With DFT (r2SCAN), we obtain for a neutral N interstitial defect in LaRh6Ge4 (P-6m2) (33-atom simulation cell) a density of states within about 0.4 eV of the Fermi level of 0.404 states/eV per atom.
Calculations on the (010) surface of CrCo5 (Cm) (4.9 Å film) with optB88-vdW (remark: doubtful: it includes the strain energy of another functional's geometry) yield a surface energy of 3.12 J/m2.
With r²SCAN+D3(BJ), we obtain for a neutral Ti antisite on the Sn site in TiSnS4 (P-3m1) (36-atom simulation cell) a mean outward shift of the defect site's first shell of neighbours of -0.086 Å and a largest shift of a host atom of 0.138 Å.
With DFT (r2SCAN), we obtain for Bi at the Ca position in hydrophilite (CaCl2) (1/8 substitution) a net spin moment of the cell of 1 μB and a largest spin moment on one atom of 0.457 μB.
Calculations on the (10-10) surface of MgZn2-type ScTc2 (4.5 Å slab) with DFT (r2SCAN) yield a work function of 3.69 eV.
Calculations on a neutral native S interstitial in FeIn2S4 (I-42m) (35-atom simulation cell) with DFT (r2SCAN) yield a net spin moment of the cell of 20 μB and a largest spin moment on one atom of 3.381 μB.
Calculations on the (10-10) surface of MoCo2 (P63/mmc) (12.0 Å film) with MACE-MPA-0 (machine-learned potential) yield a surface energy of 2.56 J/m2.
With HLE17, we obtain for Fe2Ga2S5 (P6_3/mmc) (remark: not the ground state) a magnetic moment of 0.89 μB/atom.
Calculations on Ca2NiCuSn4 (Amm2) with DFT (r2SCAN) yield a density of states within about 0.2 eV of the Fermi level of 0.354 states/eV per atom.
With r²SCAN+SOC, we obtain for Bi at the W position in Nb3WMo4 (P4/mmm) (1/4 substitution) a density of states within about 0.4 eV of the Fermi level of 0.653 states/eV per atom.
With DFT (r2SCAN), we obtain for the (100) surface of Nb2CuSi2 (Immm) (5.5 Å slab) a mean distance to the nearest neighbour of 2.439 Å, a distance between the film's outermost nuclei of 3.876 Å and a shortest distance between two atoms of 2.298 Å.
With DFT (PBEsol), we obtain for Ba2CdSb2 (Ibam) a formation energy of -0.88 eV/atom.
With r²SCAN+D3(BJ), we obtain for an atomically thin sheet of TaTe2 (P-6m2) (layer number N = 1) a cleavage energy of 0.45 J/m2.
With PET-OMat-S (machine-learned potential), we obtain for SnGe3Si9C (Cm) a formation energy of 0.15 eV/atom.
With hybrid DFT (HSE06), we obtain for the (10-11) surface of TiAg2 (P6/mmm) (8.9 Å slab) a calculated band gap of 0.00 eV.
As measured, MnWO4 (P2/c) has an ordered moment of 4.42 μB (for Mn). Calculations on MnWO4 (P2/c) with DFT (r2SCAN) yield a largest spin moment on one atom of 4.471 μB.
With hybrid DFT (HSE06), we obtain for a neutral Cr antisite on the Fe site in Mo2Cr3Fe (R-3m) (24 atoms per supercell, pure elements as reference) (remark: doubtful: it includes the strain energy of another functional's geometry) a formation energy of -0.17 eV.
With DFT-LDA, we obtain for a neutral Mg vacancy in MgCu5 (P6/mmm) (36-atom cell) a density of states within about 0.4 eV of the Fermi level of 0.312 states/eV per atom.
With DFT-LDA, we obtain for the (001) surface of K2SCl6 (C2/m) (11.1 Å slab) an ionization potential of 6.66 eV.
Calculations on InGa2AlO6 (C2/c) with vdW-DF2 yield a calculated band gap of 2.19 eV.
Calculations on the (001) surface of CmAs (Fm-3m) (5.8 Å film) with DFT (PBEsol) yield a calculated band gap of 0.00 eV.
With hybrid DFT (HSE06), we obtain for Sn substituting for Al (8-fold site) in NbRh2Al3 (P4/mmm) (1 in 12) a substitution energy of 2.35 eV.
With DFT (r2SCAN), we obtain for HgB2SnO6 (R-3) a hole mass (harmonic mean over directions) of 1.665 m_e, a shear modulus (Hill average) of 42.21 GPa, a Young's modulus (Hill average) of 115.4 GPa, an elastic constant C11 of 284.2 GPa, an elastic constant C12 of 131.9 GPa and an elastic constant C13 of 104.2 GPa.
With HSEsol, we obtain for Br at the Se position in a sheet of NiSe2 (dopant: Br, 5.56%) an electron affinity of 5.16 eV.